triclinic Mo4Al3Ge5 [#1], gap: HSE06, wavelength: 365, period: 100, width: 30, height: 150 by Meep, on r2SCAN -> wire-grid PER at 365 nm 57.2 dB, wire-grid transmittance T at λ = 365 nm 58 %
monoclinic Na2GaAlSn4 [#4], temperature: 900, bands: hse06, carriers: electrons, doping: 19 by phonons at Γ and the response to a field (r2SCAN) -> zero-frequency dielectric constant ε(0) given to AMSET 23.9, effective PO phonon energy ħω_PO 13 meV
CsSbO3 [C2/m] by PBE0 -> low-frequency dielectric constant 11
monoclinic LaSbS3 [#11] by r2SCANh -> high-frequency relative permittivity 7.68, lowest zone-center optical phonon frequency -58 cm⁻¹, ω_max(Γ) with LO–TO splitting 386 cm⁻¹
monoclinic GaSe2 [#14] by HSE06 -> computed electronic band gap 1.2 eV
monoclinic Ni2Pd3 [#12] by r2SCAN -> net magnetization 0.6 μ_B/atom
B2 MgPd, non-spin-polarized by r2SCAN+rVV10 -> computed electronic band gap 0.0 eV
orthorhombic Pd6PH2 [#51] by r2SCAN -> bulk modulus B_0 176 GPa
cubic Rh2As [#225] by G₀W₀@r2SCAN -> hot-electron lifetime at 2 eV (G0W0) 11.3 fs, hot-electron inelastic mean free path at 2 eV calculated with G0W0 7.1 nm, hot-electron inelastic mean free path at 5 eV calculated with G0W0 2.2 nm, τ_h at 2 eV (G₀W₀) 5.4 fs, G0W0 hole inelastic mean free path at 2 eV 1.6 nm
tetragonal PaNTe [#129] by r2SCAN+D4 -> E_form -1.8 eV atom⁻¹
monoclinic PbAl2O4 [#4], temperature: 300 by Boltzmann equation in PET-MAD, on a structure that the potential relaxed and DFT didn't -> relative coherence contribution to the lattice thermal conductivity at room temperature (BTE, machine-learned potential) 33.94 %, proportion of heat-carrying phonon scattering due to 4-phonon interactions at room temperature (Peierls-Boltzmann equation, machine-learning force field) 12.5 %, MFP below which phonons contribute 50% of κ_lat at room temperature (ML potential, BTE) 3.1 nm, κ_ph(300 K) along a from Boltzmann transport with a machine-learned force field 1.81 W/(m K), lattice contribution to the thermal conductivity along b at room temperature (Boltzmann transport, ML interatomic potential) 1.61 W/(m K), κ_L,c(300 K) from MLIP + phonon BTE 1.83 W/(m K)
Ge2Si2BrCl [P-3m1], temperature: 300, bands: hse06, carriers: electrons, doping: 19 by strained cells' levels (r2SCAN, without spin-orbit coupling) -> deformation potential constant E_1 for electrons 5.4 eV
orthorhombic Ta3Mo3N4 [#38], (001)-oriented surface by PBEsol -> surface energy σ 1.5 J m⁻²
HgIn2Te4 [P-42c], temperature: 300 by Boltzmann equation in r2SCAN+rVV10 -> average lattice thermal conductivity at room temperature from the Boltzmann transport equation with r2SCAN 1.38 W/(m K), smallest principal value of the lattice thermal conductivity tensor at room temperature from the Boltzmann transport equation with r²SCAN 1.31 W/(m K), ratio of largest to smallest principal lattice thermal conductivity at room temperature from the phonon Boltzmann equation at the r²SCAN level 1.08, mean relative phonon linewidth at room temperature (BTE, r2SCAN) 1.62 %, r2SCAN BTE coherent share of κ_lat at room temperature 5.83 %
Ir2Pt6BeSi3 [P-4m2] by r2SCAN -> bulk modulus B_0 241 GPa
tetragonal Ti2CN [#123] by r2SCAN -> 300 K resistivity of 8-nm-wide square nanowires from r2SCAN, corrected for spin-orbit interaction where applicable 19.4 μΩ-cm, electron transport relaxation time τ_tr at room temperature (Drude model, r2SCAN, incl. any SOC correction) 9.0 fs, r2SCAN Ziman electron-phonon resistivity at 77 K, SOC-corrected where applicable 0.89 μΩ-cm, r²SCAN intraband plasma frequency with spin-orbit coupling correction, if any 5.95 eV, phonon-limited TCR at room temperature (r2SCAN, including any SOC correction) 0.480 % per K, r2SCAN electrical resistivity anisotropy ratio (max/min, including any SOC correction) 1.20